Calculated properties

1. Rb5F6 (C2/m): DFT (r2SCAN) distance between the nearest rubidium and fluorine atoms 2.62 Å
2. trigonal Y3As2S (P-3m1, trigonal): DFT (r2SCAN) unscreened free-carrier plasma energy ħω_p 4.38 eV, lowest plasmon energy 1.39 eV, width of the transparent region above the plasmon frequency 0.29 eV, percentage of solar radiation absorbed by an opaque slab 59 %, visible light transmittance of a 10 nm film 61 %, width of the hyperbolic region 0.00 eV
3. Mn5P4 (I4/m): DFT (r2SCAN) E_form -0.51 eV/atom
4. monoclinic ordered Hf0.25Zr0.75Si (Pm, monoclinic): DFT (r2SCAN) electronic density of states N(EF) with SO coupling 0.21 per eV per atom, cohesive energy with SOC 6.12 eV/atom